Computed values

PET-OMAD-S (machine-learned potential) gives TaRuAu (I4mm) a mean atomic volume of 16.0 Å³/atom.
BEEF-vdW gives Ca2Pd3RhGe2P2 (C2) a mean atomic volume of 18.1 Å³/atom.
r²SCAN predicts that IrNi3GeSi3 (R3) has a mean atomic volume of 12.1 Å³/atom.
r²SCAN predicts that Ba3Al2Bi4 (C2/m) has a mean atomic volume of 37.0 Å³/atom.